Simulation summary

| compound | system | functional | remark | result |
|---|---|---|---|---|
| OH-terminated α-cristobalite SiO2(101) with 4.9 single Si-OH groups per nm² | band of the symmetric Si-O stretch of O bonded to two Si (mixed with the symmetric Si-C stretch of CH3 bonded to Si; rock of CH3 bonded to Si; one mode per cell) at the reacting site after the step O-H* + SiMe2(NMe2)2 → O-SiMe2(NMe2)* + HNMe2, cell area 1.6 nm² | r2SCAN+rVV10 | the product may have lower forms | average length of the stretching bonds 1.625 Å; bond-projected interatomic force constant in Cartesian coordinates 25.6 eV/Å² |
| bare silicon (001) surface with a 2×1 reconstruction | band of the symmetric B-H stretch of BH2 bonded to Ge (one mode per cell) at the reacting site after the step BH3(g) → BH2* + H* (at neighbouring atoms of two dimers in one row (bare Si and bare Ge)), cell area 2.4 nm² | r2SCAN+rVV10 | the product may have lower forms | average length of the stretching bonds 1.191 Å; bond-projected interatomic force constant in Cartesian coordinates 22.7 eV/Å² |
| β-Si3N4(0001) with 6.0 NH2/nm² and 6.0 NH/nm² | band of the N-H stretch of hydrogen-bonded NH2 bonded to two Si (the higher in wavenumber of 2 such; one mode per cell) at the reacting site after the step N-H* + MoF6 → N-MoF5* + HF, cell area 1.5 nm² | DFT (PBEsol) | the product may have lower forms | average length of the stretching bonds 1.068 Å |